Computed values

tetragonal YFeB [#129], (1 0 0) slab, t<sub>film</sub> = 12.3 Å; PBEsol+DMFT; largest lasting moment of a d shell in the paramagnet: 0.457 μB; largest instantaneous moment of a d shell: 1.772 μB; mass enhancement of the quasiparticles: 1.305
ScIrGa [Pnma], (100) surface, 6.3 Å film; PBEsol; surface energy: 1.61 J/m2
MoCo<sub>2</sub>Pt, film with its surfaces parallel to the (100) planes, thickness ~7 Å, Ni replacing the outermost Co atoms; r²SCAN (remark: doubtful); work function: 4.97 eV
orthorhombic ZrIBr<sub>2</sub> [#63], Se<sub>Br</sub> center, 1 of 16 replaced; LDA; density of states within about 0.4 eV of the Fermi level: 0.463 states/eV per atom
orthorhombic NbRuCoAg [#47], Pt<sub>Ru</sub> center, 25% Pt-doped; HSE06; density of states within about 0.4 eV of the Fermi level: 0.451 states/eV per atom; spin polarisation near the Fermi level: 19.50 %; net spin moment of the cell: 6.074 μB; largest spin moment on one atom: 1.978 μB
VRh<sub>8</sub>, film with its surfaces parallel to the (100) planes, approx. thickness: 8 Å, orientation: {110} (parent cubic basis), substitution: Co for outermost Rh; r²SCAN (remark: doubtful); work function: 4.44 eV
trigonal InAlPSb [#156]; HSE06; calculated band gap: 0.46 eV
Ti3TaC2N2 [R-3m]; PBEsol; lowest optical phonon at the zone centre (negative if imaginary): 134.1 cm⁻¹
Ta<sub>3</sub>Mo<sub>4</sub>, film with its surfaces parallel to the (001) planes, approx. thickness: 11 Å, orientation: {100} (parent cubic basis), substitution: W for outermost Mo; PBEsol; density of states within about 0.2 eV of the Fermi level: 1.550 states/eV per atom
rhombohedral Li<sub>7</sub>NbO<sub>6</sub> [#146], neutral Nb<sub>i</sub> center, calculated in a cell of 28 atoms; PBEsol; calculated widest gap near the Fermi level: 2.410 eV; calculated gap between filled and empty levels: 0.000 eV
tetragonal Sr<sub>2</sub>CuCrO<sub>3</sub>S [#129], Ni<sub>Cu</sub> center, 25% Ni-doped; r²SCAN; net spin moment of the cell: 13 μB; largest spin moment on one atom: 2.440 μB
MnCu<sub>2</sub>Al Heusler alloy [#225]; PBEsol+DMFT; largest lasting moment of a d shell in the paramagnet: 3.334 μB; largest instantaneous moment of a d shell: 3.507 μB
rhombohedral Ir<sub>3</sub>NiB<sub>3</sub> [#148], Se<sub>B</sub> center, 16.7% Se-doped; HSE06; density of states within about 0.4 eV of the Fermi level: 0.241 states/eV per atom
BaCdOSe [P63mc], In substituting for Cd, 1 in 8; PBEsol (remark: doubtful: the moment doesn't fit the electron count, so bands are partly filled on this k-mesh); calculated widest gap near the Fermi level: 1.261 eV; calculated gap between filled and empty levels: 0.000 eV
orthorhombic InAl<sub>4</sub>As<sub>3</sub>Sb<sub>2</sub> [#44], (0 1 0) slab, t<sub>film</sub> = 8.4 Å; PBEsol+D3; ionization energy: 4.82 eV
orthorhombic ZrVNi [#38], neutral Va<sub>Ni</sub> center (next to 2 Ni, 4 V and 6 Zr), calculated in a cell of 36 atoms; r²SCAN; mean outward shift of the defect site's first shell of neighbours: 0.002 Å; largest shift of a host atom: 0.172 Å